DFT results

## LiNaKRbTe2 [Pmm2, No. 25]
HSE06 results
ΔH_mix relative to K2NaLiTe2 (P-4m2) and Rb2NaLiTe2 (P-4m2): 3.039 meV atom⁻¹